Simulation summary

formula & symmetry & case & functional & ¹⁴N isotropic hyperfine coupling constant [MHz] & nitrogen-14 anisotropic hyperfine parameter (A∥ − a)/2 [MHz] & e²Qq/h (¹⁴N) [MHz] & spin-up minus spin-down electron count in the atom's Voronoi cell [electrons] \\
\hline
α-quartz SiO2 & - & Ge(Si)–N(O) pair, charge +1, spin 1, about C1 symmetry, nucleus: N with 1 Si at 1.81 Å and 1 Ge at 1.90 Å, part of the defect and with the most spin & PBEsol on HSE06 geometries & 21.7 & -19.6 & -3.22 & 1.625 \\
wurtzite GaN & P63mc & B on Ga's site next to a vacancy of Ga, charge 0, spin 3/2, about C1 symmetry, nucleus: N with 1 B at 1.60 Å and 2 Ga at 1.99 to 2.00 Å, with the most spin & DD-PBE0 on HSE06 geometries & 10.8 & 12.7 & 3.52 & 0.810 \\